Simulation summary

We ran r²SCAN+rVV10 on an F atom (bonded to 3 Pd of the surface) of the adsorbed product of the step WF6 → WF5* + F* on clean (111) surface of palladium (0.95 nm⁻² coverage) (remark: the product may have lower forms) and found that its F(adsorbate)-Pd(surface) bond distance is 2.22 Å and its height above the topmost non-hydrogen atom of the adsorbate-free surface is 1.5 Å.